When Pt on Al's site in wurtzite AlN (P63mc) (charge -3, Pt relaxed off the site) is calculated with HSE06, the minimum platinum–nitrogen separation within the combined coordination environment of Pt and its starting site is 2.09 angstrom, the Pt–N stretching force constant for the nearest N among the neighbors of Pt and of its initial site is 11.1 eV/Å², the Pt–N distance for the 2nd nearest N atom among the neighbors of Pt and of its initial site is 2.14 angstrom, the k_stretch(Pt–N) for the 2nd nearest N neighbouring Pt or its starting site is 8.2 eV/Å², the minimum platinum–aluminum separation within the combined coordination environment of Pt and its starting site is 2.46 angstrom and the Pt–Al stretching force constant for the nearest Al among the neighbors of Pt and of its initial site is 4.8 eV/Å².